Computed values

r2SCAN predicts that rhombohedral MgPt4Ga2Al (R-3m, No. 166) has a quadrupole coupling size (Ga) of 31.1 MHz, a highest NQR line (Ga) of 15.5 MHz, a field gradient Vzz (Al) of -1.50 ×10²¹ V/m², a field gradient's asymmetry (Al) of 0.00, a quadrupole coupling size (Al) of 5.30 MHz and a highest NQR line (Al) of 1.59 MHz.
r²SCAN+rVV10 gives triclinic C9H9CuNO2S (P-1, No. 2) a quadrupole coupling size (Cu) of 27.6 MHz, a highest NQR line (Cu) of 14.3 MHz, a field gradient Vzz (S) of 16.5 ×10²¹ V/m², a field gradient's asymmetry (S) of 0.25, a quadrupole coupling size (S) of 27.7 MHz and a highest NQR line (S) of 14.0 MHz.